1. BaVS3, (110) film, about 11 Å thick, with Se for the outermost S: DFT-r2SCAN work function 3.7 eV
2. Ti3Pt2PdZn2Al in Amm2: DFT-PBEsol density of states within about 0.4 eV of the Fermi level 0.642 states/eV per atom
3. chalcopyrite AgGaS2 in I-42d, (110) surface, 4.0 Å film: DFT-r2SCAN electron affinity 3.6 eV
4. Mo-Ni compound MoNi$_5$ in Cmmm: DFT-r2SCAN energy of formation 0.0 eV per atom
5. magnesium silver chloride MgAgCl$_3$ in P2$_1$/m: DFT-PBEsol mean electron mass 0.37 electron masses
6. Pt-Au-Ag compound PtAu$_4$Ag$_4$ in I4/mmm: HSEsol density of states within about 0.2 eV of the Fermi level 0.223 states/eV per atom
7. Ag-Cu compound AgCu$_7$ in Cmmm, C$_{i}^{×}$, simulation box of 32 atoms: HISS density of states within about 0.4 eV of the Fermi level 0.214 states/eV per atom
8. Ni-Cu-Al compound Ni$_2$CuAl$_3$ in P4/mmm, (110) facet, slab thickness = 4.1 Å: DFT (LDA) computed band gap 0.0 eV
9. Fe-Pt-Ni compound FePt$_4$Ni$_4$ in I4/mmm, Fe$_{Ni}^{×}$, 27-atom supercell, elemental reference states: MACE-MPA-0 (machine-learned potential) defect formation energy -0.2 eV
10. indium cobalt fluoride InCoF$_6$ in R-3, v$_{Co}^{×}$, simulation box of 32 atoms: DFT (LDA) density of states within about 0.4 eV of the Fermi level 0.744 states/eV per atom, spin polarisation near the Fermi level -43.87 %, net spin moment of the cell 14.84 μB, largest spin moment on one atom 3.238 μB
11. Ir-Co compound IrCo$_4$ in I4/mmm, (101) facet, slab thickness = 7.6 Å: DFT-HSE06 (remark: doubtful) work function 4.4 eV
12. vacancy-ordered double perovskite Rb2PdBr6 in Fm-3m, (110) surface, 14.6 Å film: HISS ionization potential 7.7 eV
13. nickel in R-3m, Ni$_{i}^{×}$, simulation box of 27 atoms: HISS (remark: doubtful: the run may have ended in a false, metastable or unconverged electronic or spin state) density of states within about 0.4 eV of the Fermi level 0.217 states/eV per atom, spin polarisation near the Fermi level -17.78 %, net spin moment of the cell 23.9 μB, largest spin moment on one atom 1.062 μB
14. Co-Ni-Ag compound Co$_2$NiAg in P4mm: DFT-PBEsol lowest optical phonon at the zone centre (negative if imaginary) 109.8 cm⁻¹
15. Fe8Sn in I4/mmm: PET-OMat-S (machine-learned potential) energy of formation 0.1 eV per atom
16. rubidium copper selenide RbCu$_4$Se$_3$ in P4/mmm, Zn$_{Cu}$, 1 out of 16: DFT-PBEsol density of states within about 0.4 eV of the Fermi level 0.375 states/eV per atom
17. CdZn$_3$STe$_3$ in Amm2: DFT-HSE06 hole mass (harmonic mean over directions) 0.257 m_e
18. BaCuPS$_4$ in I-4: HISS computed smallest direct gap 3.921 eV
19. ScTe3 in Cmcm, sheet, 2 layers: r²SCAN+D3(BJ) mean distance to the nearest neighbour 3.000 Å, height between the outermost atoms 21.09 Å, mean spacing of the layers 12.42 Å
20. Ta$_4$B$_3$Sn in P6$_3$/mmc, v$_{B}^{×}$ (site 2 of 2), 48-atom supercell, elemental reference states: DFT-HSE06 (remark: doubtful: it includes the strain energy of another functional's geometry) defect formation energy 2.6 eV
21. BaMgAg2V2O8 in P-3, Zr substituting for V, 25% Zr: WC net spin moment of the cell 1 μB, largest spin moment on one atom 0.278 μB
22. Hf$_2$S$_3$Te, 2D slab: DFT-HSE06 electron affinity 4.8 eV
23. tantalum nitride (110) surface in I4$_1$md, slab thickness = 5.1 Å: DFT-r2SCAN surface energy 3.2 J/m²
24. Pd-Cu compound PdCu$_3$ in P6$_3$/mmc, N$_{i}^{×}$, simulation box of 24 atoms: DFT (LDA) density of states within about 0.4 eV of the Fermi level 0.340 states/eV per atom
25. cesium chromium fluoride Cs$_2$CrF$_6$, (110)-oriented film, approximately 13 Å thick, with Br on the outermost F sites: DFT-HSE06 (remark: doubtful) work function 6.7 eV
26. W-Fe-Al compound WFe$_2$Al in P4/mmm, (110) facet, slab thickness = 12.1 Å: optB86b-vdW (remark: doubtful: it includes the strain energy of another functional's geometry) surface energy 2.8 J/m²
27. Zr-Sc-Al compound ZrScAl$_6$ in Fm-3m: DFT-r2SCAN volume 17 Å³ per atom
28. lanthanum zirconium nickel germanide LaZrNi$_2$Ge$_2$ in P-3m1, (11-20) facet, slab thickness = 6.3 Å: vdW-DF-C09 (remark: doubtful: it includes the strain energy of another functional's geometry) surface energy 2.0 J/m²
29. calcium rhodium boride CaRh$_2$B$_2$ in Fddd, (010) facet, slab thickness = 9.2 Å: DFT (LDA) computed band gap 0.0 eV
30. RaCdSbF in P4/nmm, v$_{F}^{×}$, simulation box of 32 atoms: r²SCAN+D3(BJ)-ATM (remark: doubtful) net spin moment of the cell 0.500 μB, largest spin moment on one atom 0.012 μB
31. Ba$_2$GaAsP (100) surface in Pmmn, slab thickness = 8.6 Å: DFT-PBEsol surface energy 0.4 J/m²
32. Sc-Pd-In compound ScPdIn$_2$, (001)-oriented film, about 11 Å thick, orientation given in the ordered crystal's axes, with magnesium in place of the outermost indium: BEEF-vdW density of states within about 0.2 eV of the Fermi level 0.695 states/eV per atom